Calculated properties

## HgCdBe2S4 [I-42m]
r²SCAN+rVV10 with independent particles and HSE06's gap, at long wavelengths results
Δn(ω→0) in the IPA: 0.126
n(0) (IPA): 2.41

## In2AlAs3 [I-4m2]
r²SCAN+rVV10 with independent particles and HSE06's gap, at long wavelengths results
Δn(ω→0) in the IPA: 0.004
n(0) (IPA): 3.17

## Bi3SbTe6 [P21/m]
r²SCAN with independent particles and HSE06's gap, at long wavelengths results
Δn(ω→0) in the IPA: 0.679
n(0) (IPA): 4.34

## lanthanum cuprate (La2CuO4) [Cmce]
r²SCAN+U with independent particles and r²SCAN+U's gap, at long wavelengths results
Δn(ω→0) in the IPA: 0.166
n(0) (IPA): 2.33

## chalcopyrite magnesium germanium phosphide
r²SCAN with independent particles and HSE06's gap, at long wavelengths results
Δn(ω→0) in the IPA: 0.048
n(0) (IPA): 2.87

## Ca3CdO4 [Cmmm]
an independent-particle absorption spectrum (r²SCAN+rVV10, shifted to HSE06's gap) results
Δn(ω→0) in the IPA: 0.005
polarization anisotropy of the absorption onset: 0.04 eV
n(0) (IPA): 1.91
IPA optical dielectric constant: 3.67
calculated offset of the absorption edge above Eg: 0.33 eV

## Sr2Sn [Pnma]
r²SCAN with independent particles and HSE06's gap, at long wavelengths results
Δn(ω→0) in the IPA: 0.061
n(0) (IPA): 3.79

## KTl3Se2 [C2/m]
r²SCAN with independent particles and HSE06's gap, at long wavelengths results
Δn(ω→0) in the IPA: 0.343
n(0) (IPA): 2.89

## Ba2InSbTe5 [Pnma]
r²SCAN+rVV10 with independent particles and HSE06's gap, at long wavelengths results
Δn(ω→0) in the IPA: 0.439
n(0) (IPA): 3.22

## Ca3MoO6 [R-3]
r²SCAN with independent particles and G0W0's gap, at long wavelengths results
Δn(ω→0) in the IPA: 0.026
n(0) (IPA): 2.00

## Sr3Ru2O9 [P-1]
r²SCAN with independent particles and HSE06's gap, at long wavelengths results
Δn(ω→0) in the IPA: 0.161
n(0) (IPA): 2.32

## ordered Mg0.5Hg0.5Se [Pmn21]
an independent-particle absorption spectrum (r²SCAN, shifted to HSE06's gap) results
Δn(ω→0) in the IPA: 0.062
polarization anisotropy of the absorption onset: 0.24 eV
n(0) (IPA): 2.55
IPA optical dielectric constant: 6.50
calculated offset of the absorption edge above Eg: 0.13 eV